Compound	Space group	Case	Theory	Remark	Result
ordered Ti3Te0.5S0.5	Amm2	Amm2 order with 67% unlike pairs	HSE06	-	calculated electronic band gap 0.00 eV
MgAg2HfSe4	I-4	-	PET-OMat-S (machine-learned potential)	-	Hill shear modulus 11.41 GPa; Hill-averaged Young's modulus 31.57 GPa; elastic constant C11 55.32 GPa; elastic constant C12 39.59 GPa; elastic constant C13 40.36 GPa; elastic constant C33 56.55 GPa
Cs4AsI	Imma	-	PET-MAD-S 1.6 (machine-learned potential)	-	Hill shear modulus 2.61 GPa; Hill-averaged Young's modulus 7.09 GPa; highest Γ-point phonon frequency of the simulation cell 108.8 cm^-1; configurational energy (R-3m ordering taken as zero) -2.536 meV per atom; νH 0.360; polycrystalline P-wave velocity 1.855 km s⁻¹
Pb2BiNbO6	C2/m	-	r²SCAN	-	CBM effective mass 0.47 m_0
Mo3Ni5	Pmm2	-	r²SCAN	-	ΔHf 0.10 eV per atom
IrZn2Ge	P63/mmc	-	rMS-RPBEl	-	calculated electronic band gap 0.00 eV
Ru3RhCo6	P3m1	+1.5% uniaxial strain along [1-100]	HSE06	doubtful	near-Fermi-level density of states (DOS, window half-width ≈ 0.2 eV) 0.442 states/eV per atom
TaSe2	P4_2/mnm	-	HSE06	-	near-Fermi-level density of states (DOS, window half-width ≈ 0.2 eV) 0.420 states/eV per atom
Al2Zr2Se3S3	Pm	-	r2SCAN+SOC	-	near-Fermi-level density of states (DOS, window half-width ≈ 0.2 eV) 0.370 states/eV per atom
TaCo	Pm-3m	-1% biaxial strain in the (001) plane	r²SCAN	not the ground state	magnetic moment 0.92 μB/atom
Rb2K2AgAuP2	Pm	-	GGA-PBEsol	-	volume per atom 28.8 Å³/atom
IrNiGe2Si2	R-3m	-	GGA-PBEsol	-	volume per atom 15.2 Å³/atom